Calculated properties

formula & space group & functional & result \\
\hline
Y3SeS2F3 & R32 & r²SCAN & mass per unit volume 4.966 g/cc; mean NN distance 2.494 angstrom; cell length a 6.802 angstrom; c 11.68 angstrom; avg. distance from Se to its 12 NNs 2.993 angstrom; avg. distance from S to its 12 NNs 2.987 angstrom \\
beryllium mercury zinc sulfide Be2HgZnS4 & Cm & HSE06 & mass per unit volume 4.668 g/cc; mean NN distance 2.183 angstrom; cell length a 12.52 angstrom; unit-cell parameter b 3.692 angstrom; c 6.435 angstrom; lattice parameter β (conventional cell) 99.70 deg \\